Computed values

The (010) surface of kyanite-type Al2GeO5 (space group P-1) (ending in Al2O4 over AlGe2O4, from the bulk band edges) was studied in HSE06, where its conduction band minimum below the vacuum level equals 2.19 eV.
A (001) slab of RbMnCl$_3$·2H$_2$O (space group P$\bar{1}$) (top layer H, then Cl, from the bulk band edges) was studied in HSE06, where its conduction band minimum below the vacuum level equals 0.85 eV.
A (010) slab of C$_{12}$H$_{24}$MgO$_2$ (space group P$\bar{1}$) (top layer H (out of H$_2$C), then H (out of 4 H), H, a half layer of C, a half layer of C, 3 H (out of 4 H), H, HC (out of H$_2$C) and H$_2$C, from the bulk band edges) was studied in r²SCAN+rVV10, where its conduction band minimum below the vacuum level equals -0.25 eV.
Within HSE06, the (101) surface of Ag2InAlSe4 (space group I-4) (ending in Ag over Se, from the bulk band edges) is found to have a conduction band minimum below the vacuum level of 4.40 eV.
Within HSE06, a (111) slab of TiBO$_3$ (space group C2/c) (top layer O, then TiBO, from the bulk band edges) is found to have a conduction band minimum below the vacuum level of 2.90 eV.
A (101) slab of AgCuIn$_2$S$_4$ (space group I$\bar{4}$) (top layer S, then In, from the bulk band edges) was studied in r²SCAN, where its conduction band minimum below the vacuum level equals 5.14 eV.
Within HSE06, a (10$\bar{1}$0) slab of wurtzite CdTe (top layer CdTe, then CdTe, from the bulk band edges) is found to have a conduction band minimum below the vacuum level of 4.16 eV. In experiments on CdTe (F-43m), the electron affinity is 4.28 eV (p-type).
A (0001) slab of Al$_2$S$_3$ (space group R$\bar{3}$c) (top layer Al, then 3 S, from the bulk band edges) was studied in r²SCAN, where its conduction band minimum below the vacuum level equals 4.51 eV.